Simulation summary

| Compound | Symmetry | Functional | Result |
|---|---|---|---|
| Y$_2$ScRh$_3$ | Cmmm | r²SCAN | resistivity times mean free path along worst axis 18.4 ×10⁻¹⁶ Ω m² |
| La$_3$Pd | Cmcm | r²SCAN | resistivity times mean free path along worst axis 21.3 ×10⁻¹⁶ Ω m²; spin polarisation of current 15 % |
| Sr$_3$NiAg | C2/m | r²SCAN | resistivity times mean free path along worst axis 41.2 ×10⁻¹⁶ Ω m²; spin polarisation of current 6 % |
| Ag$_5$Au$_6$Sn | Immm | r²SCAN | resistivity times mean free path along worst axis 12.4 ×10⁻¹⁶ Ω m² |
| BaCu$_3$Zn | P2$_1$/m | r²SCAN | resistivity times mean free path along worst axis 43.5 ×10⁻¹⁶ Ω m² |
| Ti$_3$Co$_2$Sn$_3$ | P$\bar{6}$2m | r²SCAN | resistivity times mean free path along worst axis 26.3 ×10⁻¹⁶ Ω m² |
| SrMgAu$_2$In | I$\bar{4}$m2 | r²SCAN | resistivity times mean free path along worst axis 17.4 ×10⁻¹⁶ Ω m² |
| MnAgAu6 | Amm2 | r²SCAN | resistivity times mean free path along worst axis 14.7 ×10⁻¹⁶ Ω m² |